SeF (space group P1, no. 1) / r²SCAN+rVV10 / average QTAIM atomic volume of Se 25.0 Å3 / average QTAIM atomic volume of F 15.5 Å3
CuZr4Se8 (space group F-43m, no. 216) / r²SCAN (remark: metallic, and in good metals electrons carry most of the heat) / B/G ratio 2.21 / longitudinal sound velocity v_L 4.08 km/s / shear wave velocity 2.17 km/s / mean sound velocity v_m 2.42 km/s / Debye temperature θ_D 247 K / minimum lattice thermal conductivity 0.55 W/(m·K)
Ba4LaBi3O12 (space group Im-3m, no. 229) / r²SCAN / 5p orbital population per Ba atom (occupied states) 5.9 / Ba 5p-band center vs. E_F (occupied states) -12.97 eV / 5d orbital population per La atom (occupied states) 1.4 / La 5d-band center vs. E_F (occupied states) -3.91 eV / 4f orbital population per La atom (occupied states) 0.3 / La 4f-band center vs. E_F (occupied states) -2.94 eV
Nb2NiZn (space group P4/mmm, no. 123) / r²SCAN / L* value 77 / CIELAB a* (+ red, − green) 2 / b* (CIELAB color) -1 / CIE 1976 a,b chroma 2
Na2HgPdCl6 (space group P1, no. 1) / r²SCAN+rVV10 / energy above the convex hull 37 meV per atom / atomization energy per atom 2.82 eV atom⁻¹ / density ρ 3.80 g/cm³ / formation energy with SOC -1.287 eV atom⁻¹
SrCu2BS4 (space group I-42m, no. 121) / r²SCAN / Cu atomic magnetic moment μ(Cu) 0.10 Bohr magnetons
ZnMnO2 (space group I-42d) / r²SCAN+U shifted to the HSE06 gap / static refractive index n(0) 1.99 / high-frequency dielectric constant 3.96 / RI at 589 nm 2.17 / long-wavelength birefringence 0.002 / refractive-index anisotropy at 589 nm 0.028 / energy at which direct absorption first reaches 1 per micrometre 2.19 eV
SrMn3Ge2 (space group P6_3/mmc, no. 194) / r²SCAN / formation energy per atom -0.38 eV atom⁻¹
CaCuN (space group P4/mmm, no. 123) / r²SCAN / DOS(E_F) 0.15 per eV per atom
Sr2CuNpS5 (space group Cmc21) / r²SCAN / m_e* 7.20 m_e
La2CuGa10 (space group I4/mmm, no. 139) / r²SCAN / DOS(E_F) 0.22 per eV per atom
KAu3SeS (space group P3m1) / r²SCAN+rVV10 / m*_DOS (electrons) 0.67 m_e / N_c at 300 K 1.4e+19 per cm³ / energy separation between the two lowest conduction bands 1.24 eV / m_h 0.46 m_e / effective hole mass for density of states calculations 0.92 m_e / N_V (300 K) 2.2e+19 per cm³